Computed values

- AlxSc1−xN (x = 0.75) (P6_3mc, hexagonal), statistically disordered mixed crystal: r2SCAN mean nearest neighbour distances (Al–N) 1.91 Å, mean nearest neighbour distances (Sc–N) 2.07 Å
- CdSiAs1.786P0.214 (I-42d), random alloy: r2SCAN mean nearest neighbour distances (Cd–As) 2.65 Å, mean nearest neighbour distances (Cd–P) 2.59 Å, mean nearest neighbour distances (Si–As) 2.36 Å, mean nearest neighbour distances (Si–P) 2.27 Å
- LaTixY1−xO3 (x = 0.75) (Pnma, orthorhombic), statistically disordered mixed crystal: r2SCAN+U mean nearest neighbour distances (Ti–O) 2.07 Å, mean nearest neighbour distances (Y–O) 2.22 Å
- GaAs1−xNx (x = 0.073) (F-43m, cubic), statistically disordered mixed crystal: r2SCAN mean nearest neighbour distances (Ga–As) 2.45 Å, mean nearest neighbour distances (Ga–N) 2.07 Å
- AgInSe0.5S1.5 (I-42d), random alloy: r2SCAN+rVV10 mean nearest neighbour distances (Ag–Se) 2.66 Å, mean nearest neighbour distances (Ag–S) 2.54 Å, mean nearest neighbour distances (In–Se) 2.58 Å, mean nearest neighbour distances (In–S) 2.48 Å
- NixMg1−xMoO4 (x = 0.25) (P2/c, monoclinic), statistically disordered mixed crystal: r2SCAN+U mean nearest neighbour distances (Ni–O) 2.07 Å, mean nearest neighbour distances (Mg–O) 2.09 Å
- AgAlxGa1−xSe2 (x = 0.375) (I-42d, tetragonal), statistically disordered mixed crystal: r2SCAN mean nearest neighbour distances (Al–Se) 2.40 Å, mean nearest neighbour distances (Ga–Se) 2.42 Å
- Cu2GeSe1.467S1.533 (Imm2, orthorhombic), statistically disordered mixed crystal: r2SCAN mean nearest neighbour distances (Cu–Se) 2.41 Å, mean nearest neighbour distances (Cu–S) 2.28 Å, mean nearest neighbour distances (Ge–Se) 2.41 Å, mean nearest neighbour distances (Ge–S) 2.31 Å
- Gd1.5Dy0.5O3 (Ia-3), random alloy: r2SCAN mean nearest neighbour distances (Gd–O) 2.32 Å, mean nearest neighbour distances (Dy–O) 2.29 Å
- Ga1.875Sb0.125O3 (C2/m), random alloy: r2SCAN mean nearest neighbour distances (Ga–O) 1.95 Å, mean nearest neighbour distances (Sb–O) 2.16 Å
- RuSi1−xAlx (x = 0.267) (Pm-3m, cubic), statistically disordered mixed crystal: r2SCAN mean nearest neighbour distances (Ru–Si) 2.52 Å, mean nearest neighbour distances (Ru–Al) 2.56 Å
- Co21Ga0.5Hf1.5B6 (Fm-3m, cubic), statistically disordered mixed crystal: r2SCAN mean nearest neighbour distances (Co–Ga) 2.39 Å, mean nearest neighbour distances (Co–Hf) 2.48 Å
- CaCoxMg1−xSi2O6 (x = 0.5) (C2/c, monoclinic), statistically disordered mixed crystal: r2SCAN+U mean nearest neighbour distances (Co–O) 2.10 Å, mean nearest neighbour distances (Mg–O) 2.08 Å
- CdSn0.65Ge0.35As2 (I-42d), random alloy: r2SCAN+rVV10 mean nearest neighbour distances (Sn–As) 2.61 Å, mean nearest neighbour distances (Ge–As) 2.45 Å
- Ti0.5Cr1.5AlC (P63/mmc), random alloy: r2SCAN mean nearest neighbour distances (Ti–C) 2.06 Å, mean nearest neighbour distances (Cr–C) 1.99 Å
- (ScxIn1−x)2Si2O7 (x = 0.25) (C2/m, monoclinic), statistically disordered mixed crystal: r2SCAN mean nearest neighbour distances (Sc–O) 2.13 Å, mean nearest neighbour distances (In–O) 2.18 Å
- GdxDy1−xVO3 (x = 0.75) (Pnma, orthorhombic), statistically disordered mixed crystal: r2SCAN+U mean nearest neighbour distances (Gd–O) 2.45 Å, mean nearest neighbour distances (Dy–O) 2.43 Å
- CdxZn1−xGeAs2 (x = 0.5) (I-42d, tetragonal), statistically disordered mixed crystal: r2SCAN+rVV10 mean nearest neighbour distances (Cd–As) 2.61 Å, mean nearest neighbour distances (Zn–As) 2.46 Å
- Ti2AlC0.75N0.25 (P6_3/mmc, hexagonal), statistically disordered mixed crystal: r2SCAN mean nearest neighbour distances (Ti–C) 2.10 Å, mean nearest neighbour distances (Ti–N) 2.08 Å
- Cu2SiSe1.875S1.125 (Cc, monoclinic), statistically disordered mixed crystal: r2SCAN mean nearest neighbour distances (Cu–Se) 2.41 Å, mean nearest neighbour distances (Cu–S) 2.29 Å, mean nearest neighbour distances (Si–Se) 2.31 Å, mean nearest neighbour distances (Si–S) 2.19 Å
- AlxGa1−xP (x = 0.631) (F-43m, cubic), statistically disordered mixed crystal: r2SCAN mean nearest neighbour distances (Al–P) 2.37 Å, mean nearest neighbour distances (Ga–P) 2.37 Å
- Ga0.933Ru0.067As (F-43m), random alloy: r2SCAN mean nearest neighbour distances (Ga–As) 2.46 Å, mean nearest neighbour distances (Ru–As) 2.36 Å
- BaZrxSn1−xO3 (x = 0.476) (Pm-3m, cubic), statistically disordered mixed crystal: r2SCAN mean nearest neighbour distances (Zr–O) 2.09 Å, mean nearest neighbour distances (Sn–O) 2.07 Å
- AgIn(Te1−xSex)2 (x = 0.1) (I-42d, tetragonal), statistically disordered mixed crystal: r2SCAN+rVV10 mean nearest neighbour distances (Ag–Te) 2.77 Å, mean nearest neighbour distances (Ag–Se) 2.65 Å, mean nearest neighbour distances (In–Te) 2.80 Å, mean nearest neighbour distances (In–Se) 2.63 Å